DFT results

We ran r2SCAN+rVV10 on Hg2CdSe3 (Cc, no. 9) and found that its density is 7.21 g/cm³, its energy above competing phases is 20 meV/atom and its cohesive energy is 2.21 eV/atom.